At the DLPNO-CCSD(T)/CBS//B3LYP-D4 plus ωB97M-V/SMD solvation level, the reaction of HF with SiH₃–SnH₃ (model compound for SiGeSn) that cleaves the Si–Sn linkage in aqueous solution (3 additional explicit water molecules, 1 M etchant, associative mechanism) (remark: this method missed its lab check; rough, as its top isn't a saddle) shows an activation free energy at 25 °C (largest rise from the reactants or any earlier minimum) of 84.2 kJ mol⁻¹ and a log10(k_Eyring/s⁻¹) per bond at 25 °C with 1 mol/L etchant of -2.0.

According to LC-ωPBE-D3(BJ)/SMD//B3LYP-D4, Ge-Si cleavage by aqueous HF/CH3COOH in a Ge(SiH₃)(OH)₂-SiH₃ cluster representing SiGe (associative reaction path, 1 M etchant as a preformed complex, 3 added explicit waters) (remark: this method missed its lab check; ωB97M-V's barriers for Ge and SiGe are far above those from measured etch rates) has an activation free energy at 25 °C (largest rise from the reactants or any earlier minimum) of 150.0 kJ mol⁻¹ and a log10 of the Eyring rate constant per bond (s⁻¹) at 25 °C and 1 M preassociated etchant of -13.5.

According to DLPNO-CCSD(T)/CBS//B3LYP-D4 plus ωB97M-V/SMD solvation, the Si-O bond-breaking reaction between the SiON model cluster Si(NH₂)₃-OSiH₃ and water in aqueous solution (associative route in pure H₂O, 3 explicit waters in addition to the reactants) (remark: this method missed its lab check; probably overstates the barrier, as another protonated group would leave first) has an activation free energy at 25 °C (largest rise from the reactants or any earlier minimum, on or off the pathway) of 81.8 kJ mol⁻¹ and a log10 of the Eyring rate constant per bond (s⁻¹) in pure water at 25 °C of -1.5.

According to LC-ωPBE-D3(BJ)/SMD//B3LYP-D4, the aqueous cleavage of the Si-O bond of Si(OH)2(O⁻)-OSiH3 (a cluster model of SiO2 in an alkali) by acid hydrolysis with H3O⁺ (3 additional explicit waters, etchant concentration 1 mol/L, associative mechanism, alternative to the lowest-energy path located) (remark: this method missed its lab check) has an activation free energy at 25 °C (largest rise from the reactants or any earlier minimum) of 73.0 kJ mol⁻¹.